DFT results

Compound; Symmetry; Theory; Energy of mixing ΔE_mix (reference states: NaCdAs and NaCdP, both in space group F-43m) [meV atom⁻¹]
Na2Cd2AsP; P-4m2, no. 115; WC; 2.946